{"formula": "ZrMnGa5", "sg": "P4/mmm", "xc": "r²SCAN+SOC", "manganese orbital moment m_orb for S ∥ c [μB]": 0.016, "μ_orb of Mn (spins ∥ a) [μB]": 0.021}
{"formula": "ScVTe2O8", "sg": "P2_1/c", "case": "tellurium-on-vanadium antisite defect", "xc": "r²SCAN+rVV10 with HSE06 band edges", "(+1/-1) CTL above the VBM [eV]": 2.09, "(+1/-1) CTL below the CBM [eV]": 1.91}
{"formula": "V4WMn5", "sg": "P4/mmm", "xc": "r²SCAN+SOC", "tungsten orbital moment m_orb for S ∥ c [μB]": 0.007, "W orbital magnetic moment (spin quantization axis along [110]) [μB]": 0.016}
{"formula": "BaMgSb2", "sg": "P4/nmm", "case": "Sb-121 Moessbauer spectrometry", "xc": "r²SCAN+rVV10", "average Mössbauer isomer shift (IS) referenced to InSb [mm/s]": -0.12}
{"formula": "SrPb2OsO6", "sg": "P21/c", "xc": "r2SCAN meta-GGA", "electric field gradient (EFG) V_zz at lead nuclei [×10²¹ V/m²]": 7.86}
{"formula": "Pd3Au2In4", "sg": "C2/m", "case": "197Au Mössbauer spectrum", "xc": "r2SCAN meta-GGA", "electric quadrupole splitting at the gold nucleus [mm/s]": 1.87, "electric field gradient (EFG) V_zz at gold nuclei [×10²¹ V/m²]": 15.9, "asymmetry parameter η of the Au EFG tensor": 0.83}
{"formula": "TlFe(AsO4)2", "sg": "I-4m2", "xc": "r²SCAN+SOC", "Fe orbital magnetic moment (spin quantization axis along [110]) [μB]": 0.018, "Fe orbital magnetic moment (spin quantization axis along [1 −1 0]) [μB]": 0.018}
{"formula": "BaPd(PO4)2", "sg": "C2/m", "case": "interstitial Ba, in equilibrium with the phases into which the crystal would decompose", "xc": "r²SCAN with HSE06 band edges", "remark": "further charges may be stable", "formation energy for E_F in the middle of the band gap [eV]": 3.17}
{"formula": "Ag3Au2In2", "sg": "C2/m", "case": "Au-197 Moessbauer spectrometry", "xc": "r2SCAN meta-GGA", "electric quadrupole splitting at the gold nucleus [mm/s]": 0.47, "electric field gradient (EFG) V_zz at gold nuclei [×10²¹ V/m²]": 4.34, "asymmetry parameter η of the Au EFG tensor": 0.27}
{"formula": "berthierite (FeSb2S4)", "xc": "r2SCAN meta-GGA", "square root of the a-axis mean-square displacement of S at 298 K [Å]": 0.111, "b-axis RMS displacement of S at 298 K [Å]": 0.097, "root mean square atomic displacement (S, ∥ c, 298 K) [Å]": 0.118}
{"formula": "CoTi on amorphous SiO2", "xc": "r2SCAN meta-GGA", "remark": "a learned potential made the glass", "work of adhesion W_ad for rigid separation [J/m^2]": 1.864}
{"formula": "Ba3Pt2", "sg": "R-3m", "xc": "r²SCAN+rVV10", "electric field gradient (EFG) V_zz at platinum nuclei [×10²¹ V/m²]": -1.79, "asymmetry parameter η of the Pt EFG tensor": 0.00}
{"formula": "V6PdGe", "sg": "Pm-3", "xc": "r²SCAN+SOC", "MAE per unit volume [MJ/m³]": -0.011, "magnetic anisotropy energy (MAE) [meV per magnetic atom]": -0.0013}
{"formula": "Sc4MgIr2Zn", "sg": "R-3m", "xc": "r2SCAN meta-GGA", "electric field gradient (EFG) V_zz at iridium nuclei [×10²¹ V/m²]": -1.78, "asymmetry parameter η of the Ir EFG tensor": 0.00}
{"formula": "Rb3AgMn2Cl9", "sg": "P-3m1", "xc": "r2SCAN meta-GGA", "D_sw [meV Å²]": 345, "micromagnetic exchange constant [pJ/m]": 3.3}
{"formula": "Y3AuC", "sg": "Pnma", "xc": "r2SCAN meta-GGA", "electric field gradient (EFG) V_zz at gold nuclei [×10²¹ V/m²]": -33.4, "asymmetry parameter η of the Au EFG tensor": 0.14, "Au quadrupolar coupling magnitude [MHz]": 442, "highest zero-field quadrupole resonance frequency of the Au nuclei [MHz]": 222}